Computed values

Within r2SCAN+U, cubic Ti4Zn3LaO12 (Im-3, No. 204) is found to have a mean Bader charge on lanthanum atoms of 2.12 e, a mean Bader charge on zinc atoms of 1.37 e, a mean Bader charge on titanium atoms of 2.31 e and a mean Bader charge on oxygen atoms of -1.29 e.